Relaxed structures from a DFT study of the gas-phase protolysis AlCl3 + CH3C(O)OH → Al(CH3C(O)O)Cl2 + HCl

They can include metastable forms and fragments. Learned potentials proposed many of the starting structures.

A free molecule (1 Al, 2 C, 2 Cl, 3 H and 2 O atoms, singlet), relaxed in ωB97X-D3(BJ):
10
pbc="F F F"
Al 0.903 0.128 1.682
C -0.844 -0.109 -1.58
H -1.768 0.483 -1.566
H -0.183 0.195 -2.401
H -1.115 -1.168 -1.716
C -0.139 0.011 -0.273
O 1.137 -0.034 -0.173
O -0.77 0.134 0.835
Cl 1.308 -1.617 2.741
Cl 1.471 1.976 2.451

The reactants' complex (1 Al, 2 C, 3 Cl, 4 H and 2 O atoms, singlet), relaxed in ωB97X-D3(BJ):
12
pbc="F F F"
Al 0.234 -2.126 0.382
Cl 0.762 -2.41 2.39
Cl -1.896 -2.279 0.054
Cl 1.359 -3.094 -1.096
C 0.479 2.041 -0.269
H -0.189 2.765 -0.752
H 0.705 2.378 0.755
H 1.43 1.95 -0.81
C -0.165 0.698 -0.169
O 0.522 -0.312 0.082
O -1.451 0.663 -0.336
H -1.79 -0.273 -0.232
